Computed values

BaCu6Ge2S8 [Pbcm], Ge vacancy, site 4c at 0.01 0.25 0 by HSE06 (remark: further charges may be stable) => (−4/−2) defect level above the top of the valence band 1.97 eV, (−4/−2) defect level below the bottom of the conduction band 0.12 eV
Nb2SrO6 [C2/m], (20-1)-oriented surface, top layer O, then Nb by r2SCAN => theoretical surface band gap 3.52 eV
Bi2La4O9 [P1], point defect Pb_Bi, Wyck. 1a, frac. coords. 0.62 0.08 0.32, most defect-favoring growth limit by r2SCAN with HSE06 band edges (remark: further charges may be stable) => formation energy at the VBM for charge state 0 0.57 eV, formation energy at the VBM for charge state -1 1.55 eV
2H-AlN, Zn_Al–O_N center by HSE06 => pairing energy for p-type limit, EF = Ev (energy released on pairing) 0.26 eV, pairing energy for EF = Ev + Eg/2 (energy released on pairing) 1.09 eV, pairing energy for n-type limit, EF = Ec (energy released on pairing) 0.18 eV, pairing energy for neutral defects (energy released on pairing) 5.50 eV
SrEuI4 [P2/m] by r2SCAN+rVV10 => monolayer total magnetic moment 7 μB per formula unit, monolayer thickness between outermost atomic centers 3.64 Å, strain ε of the layer when freed from the bulk -0.3 %, basal spacing of the crystal 6.97 Å, min. interlayer contact length 4.29 Å
Cu4SiP8 [I4_1/a], point defect O_P, 16f position, fractional coordinates 0.09, 0.14, 0.37, synthesis conditions most favouring the defect by r2SCAN with HSE06 band edges => formation energy at the VBM for charge state +1 2.21 eV, formation energy at the VBM for charge state 0 3.79 eV, formation energy at the VBM for charge state -1 4.21 eV
monoclinic ZrO2 [P21/c], Ga on Zr's site next to Si on Zr's site by r2SCAN (remark: some electrons of Ga_Zr–Si_Zr(-3) may be the host's own; the host may rearrange around Ga_Zr–Si_Zr(-3); some electrons of Si_Zr(-2) may be the host's own) => pairing energy for (Ga_Zr-Si_Zr)′′′ formed from Ga_Zr′ + Si_Zr′′ (energy released on pairing) 0.02 eV
Mg2SrAs2 [P-3m1], point defect Dy_Sr by r2SCAN+rVV10 with HSE06 band edges (remark: further charges may be stable) => non-4f unpaired-electron count for net charge +1 0.00, non-4f unpaired-electron count for net charge 0 1